First-principles data

1. Ba4NiTaO8 in Cmmm: SevenNet-0 (machine-learned potential) bulk elastic modulus 73 GPa
2. Ge4SSe2Te in I-4m2: PBEsol calculated bandgap energy 0.00 eV
3. NiSn8 in P-62m: AM05 DOS near EF (about ±0.2 eV) 0.432 states/eV per atom
4. Fe6Co2MnNi in I4mm, I4mm order with 71% unlike pairs: MEAM (force field) isotropic aggregate VS 2.994 km s⁻¹, Debye temperature from elastic wave velocities 440.0 K